{"compound": "a shorted capacitor of polar (Pca21) Hf0.5Zr0.5O2 (001) between Ti-ended TiN(111) electrodes", "system": "8 cation planes thick, ordered alloy, rock-salt TiN strained to fit the film, abrupt single-domain model, polarization counted from cubic fluorite, polarized from bottom to top, with one added O atom in the top electrode, one per 79 Å², neutral cell, planes counted from the interface that the polarization points away from", "method": "r2SCAN+rVV10", "remark": "not checked against measurements; an electrode reconstructed; the defect may be spread over several sites; the film became distorted at an interface", "plane-resolved DOS at E = E_F in cation plane no. 1 [per eV per cation]": 0.23, "plane-resolved DOS at E = E_F in cation plane no. 2 [per eV per cation]": 0.014, "plane-resolved DOS at E = E_F in cation plane no. 3 [per eV per cation]": 0.0020, "plane-resolved DOS at E = E_F in cation plane no. 4 [per eV per cation]": 0.00033, "plane-resolved DOS at E = E_F in cation plane no. 5 [per eV per cation]": 0.0011, "plane-resolved DOS at E = E_F in cation plane no. 6 [per eV per cation]": 0.015}